Simulation summary

amorphous phase of InGaZnO4 (3 K/ps quench), O atom (bonded to 2 Ga and 2 Zn at 1.85 to 2.13 Å), defect-free, quenched sample 5 by r2SCAN with semicore states (remark: such values missed their lab check; a learned potential made the glass) => C_Q(¹⁷O) -3.46 MHz
chlorinated (-111) facet of m-HfO2 carrying 9.2 Cl per square nanometre, reaction Hf(PEt3)* + PEt3(g) → Hf(PEt3)2* at a top Hf atom (originally bonded to 4 O and 3 Cl), 1.31 nm² cell by HSE06-D3(BJ)//r2SCAN+rVV10 (remark: not checked against measurements; a state may be metastable; crowded by its periodic images; includes the strain of a crowded layer; may include a rearrangement of the surface) => reaction energy ΔE for taking up the ligand -1.38 eV